DFT results

## Rb2NbMnF6 in No. 225
r²SCAN results
remark: doubtful: a reported test of magnetic order or of stability may not show what is said of it
net moment: 0.2 μB per atom